Simulation summary

cubic Cu (Fm-3m, cubic) by DFT (PBE) → elastic constant C44 74.72 GPa, Poisson's ratio (Voigt–Reuss–Hill average) 0.341, v_L (polycrystal) 4.797 km/s, polycrystalline shear wave velocity 2.358 km/s, Debye temperature from elastic constants 342.7 K; vs experimental value: C44 = 75 GPa (from elastic measurements), Poisson's ratio = 0.326, longitudinal speed of sound = 4760 m/s (298 K, annealed), transverse speed of sound = 2300 m/s (fcc), Debye temperature = 310 K (fcc, approximate, temperature dependent)
Ga2AlNAs2 (P3m1) by MACE-MPA-0 (machine-learned potential) → elastic constant C44 33.90 GPa